Computed values

crystal & symmetry & system & theory & remark & result \\
\hline
Mg3CdTe4 & P-43m & Ge on Cd's site, an ordered alloy & HSE06 hybrid DFT & - & emission width at 300 K (electron capture at charge +1) 0.34 eV \\
wurtzite beryllia & - & substitutional Au on the Be site & DD-RSH-CAM & this method missed its lab check on levels & emission width at 300 K (electron capture at charge 0) 0.86 eV \\
GaAl3P4 & P-43m & substitutional As on the Al site, ordered alloy & DD-RSH-CAM & - & emission width at 300 K (electron capture at charge +2) 0.28 eV \\
rhombohedral BTO & - & substitutional Mo on the Ba site & HSE06 hybrid DFT & - & emission width at 300 K (electron capture at charge +4) 0.72 eV \\
ScAl7N8 & Cm & substitutional Ag on the Al site, ordered compound, not a random alloy, Wyckoff site 2a, 4 × N at d_avg = 1.91 Å & HSE06 hybrid DFT & - & emission width at 300 K (electron capture at charge -1) 0.52 eV \\